DFT results

TaCo (space group Pm-3m); DFT-r2SCAN (remark: not the ground state); bulk modulus 220 GPa
trigonal Al<sub>3</sub>B<sub>5</sub>N<sub>5</sub>As<sub>3</sub> (space group P3m1, No. 156); DFT-HSE06 (remark: doubtful: it includes the strain energy of another functional's geometry); enthalpy of formation -0.34 eV per atom
tetragonal SnMgS<sub>2</sub> (space group I-42d, No. 122); DFT-r2SCAN; average volume per atom 27.4 Å3/atom
hexagonal La<sub>2</sub>O<sub>3</sub> (space group P-3m1, No. 164), +1% uniaxial strain along [11-20]; BLYP (remark: doubtful); directionally averaged hole effective mass (harmonic mean) 1.589 m0
hexagonal SrAu<sub>3</sub>Ga<sub>2</sub> (space group P6/mmm, No. 191); DFT-HSE06; calculated band gap 0.00 eV
orthorhombic Sr<sub>2</sub>NiTeO<sub>6</sub> (space group Immm, No. 71), spins parallel; DFT-PBEsol; net magnetic moment μ 0.19 Bohr magnetons per atom
HfSn3Se8, sheet; DFT-HSE06; IP 6.30 eV
AgBiTe2 (space group R-3m), started as P-3m1; PET-OMAD-S (machine-learned potential); relative energy vs. the R3m polymorph -178.6 meV per atom
monoclinic ZrTeSe<sub>4</sub> (space group C2/m, No. 12); PET-MAD-S 1.6+D3(BJ) (machine-learned potential) (remark: without LO-TO splitting); highest-frequency Γ mode without LO–TO splitting 239 cm^-1
hexagonal Ni<sub>3</sub>In<sub>2</sub>Bi (space group P6/mmm, No. 191), P6/mmm order with 67% unlike pairs; DFT-r2SCAN; average volume per atom 17.7 Å3/atom
LiTiIrSn (space group F-43m); PET-OMat-S (machine-learned potential); enthalpy of formation -0.69 eV per atom
cubic MnTiF<sub>6</sub> (space group Fm-3m, No. 225); DFT-PBEsol (remark: doubtful: the differences between the cells may be largely numerical noise or rounding); orbital part of the moment on the most strongly magnetic element 0.000 Bohr magnetons
rhombohedral Cd<sub>3</sub>ZnS<sub>2</sub>Te<sub>2</sub> (space group R3m, No. 160), +1% biaxial strain in the (0001) plane, other dimensions held; PET-MAD-S 1.6 (machine-learned potential); total energy per atom referenced to zero strain 1.946 meV per atom; average in-plane stress (tensile positive) 1.074 GPa
LaFeIrSi2 (space group F222), F222 order; OFR2; mean density of states in a window of roughly ±0.4 eV centred on E<sub>F</sub> 0.510 states/eV per atom
orthorhombic KMnNiF<sub>6</sub> (space group Imma, No. 74); PBE+U; average volume per atom 15.5 Å3/atom
trigonal KFeAlH<sub>6</sub> (space group P312, No. 149); DFT-PBEsol; elastic stiffness coefficient c<sub>33</sub> 68.73 GPa; elastic stiffness coefficient c<sub>44</sub> 8.99 GPa; ν (Hill average) 0.305; longitudinal sound velocity v<sub>l</sub> (polycrystalline) 5.798 km s⁻¹; polycrystalline transverse sound velocity 3.072 km s⁻¹; Debye temperature derived from elastic moduli 471.0 K
orthorhombic V<sub>2</sub>Cu<sub>3</sub>Pd<sub>3</sub> (space group Fmmm, No. 69); DFT-r2SCAN; bulk modulus 156 GPa
anatase-type ZrO<sub>2</sub>; HSE06+BSE; binding energy of the lowest Q = 0 exciton 0.517 eV; excitation energy of the lowest-lying bright excitonic state 5.301 eV; refractive index at λ = 589 nm from the Bethe–Salpeter equation 2.149 [experiment: ZrO2 (phase not stated): refractive index = 2.15 (visible)]
Cu2SiSeS2 (space group Cc); DFT-PBEsol; bulk modulus 87 GPa
rhombohedral CaReF<sub>6</sub> (space group R-3, No. 148), -1.6% uniaxial strain along [0001]; SevenNet-0 (machine-learned potential) (remark: doubtful); total energy per atom referenced to zero strain 0.306 meV per atom; tension-positive uniaxial stress -0.202 GPa
elpasolite K<sub>2</sub>LiAlH<sub>6</sub>; LAK; directionally averaged hole effective mass (harmonic mean) 0.682 m0; median optical transition energy 7.557 eV
cubic V<sub>6</sub>WSi (space group Pm-3, No. 200); DFT-HSE06; calculated band gap 0.00 eV
orthorhombic WIr<sub>2</sub>Co (space group Amm2, No. 38); DFT-r2SCAN; net magnetic moment μ 0.32 Bohr magnetons per atom
tetragonal La<sub>2</sub>Ni<sub>3</sub>MnSi<sub>4</sub> (space group P-4m2, No. 115), on the lattice of La2Ni3MnGe4; PBEsol+DMFT; largest long-lived d-shell local moment in the paramagnetic state 3.072 Bohr magnetons; instantaneous d-shell moment (maximum over sites) 3.346 Bohr magnetons